Calculated properties

| formula | system | theory | remark | segregation energy from the film's middle (negative if favorable) [eV per Y] |
|---|---|---|---|---|
| free-standing HfO₂ slab (parent phase: polar orthorhombic Pca21, orientation: (001), cation layers: 6) | polar axis along c, 1×2 supercell, positive face with 2 added OH⁻ and negative face with 2 added H⁺, 1 substitutional Y on Hf and 1 interstitial H per 52 Å² cell, dopants in the outermost cation plane on the negative side | LDA on r²SCAN+rVV10 geometries | the same calculation in r2SCAN+rVV10 missed its lab check; includes a rearrangement of a face with the dopants in the middle | -1.344 |
| a free-standing (110) film of 6 cation layers cut from rutile (P42/mnm) GeO2 | 2×1 cell, bare, doped with 2 Y for Ge and 1 O vacancy per 36 Å² cell, dopants in the outermost cation layer | LDA on r²SCAN+rVV10 geometries | the same calculation in r2SCAN+rVV10 missed its lab check | -1.515 |
| substrate-free Hf₀.₅Zr₀.₅O₂ film 6 cation layers thick, cut parallel to the (-111) plane of the monoclinic P21/c crystal | Hf and Zr in alternate planes, with 2 H2O taken up on each face, doped with 2 Y for Hf and 1 O vacancy per 44 Å² cell, dopants in the outermost cation layer at the face with the higher vacuum level before doping | r²SCAN on r²SCAN+rVV10 geometries | the same calculation in r2SCAN+rVV10 missed its lab check | -0.870 |